thermal ALD of Rh on Rh(111) from RhH(PF3)4, then N2H4, doses: 10 Pa for 2 s then 100 Pa for 10 s, with 5 s purges / a mean-field microkinetic model on optB88-vdW//rev-vdW-DF2 (worse than guessing on published processes) (remark: this model missed its lab check; self-limited growth, with solid Rh2P favoured; the precursor alone deposits more if its residues can form a compound; not yet steady; growth that counts as self-limited may still rise with the dose) / net growth per cycle (GPC) of Rh at 200 °C 8.3 atoms/nm²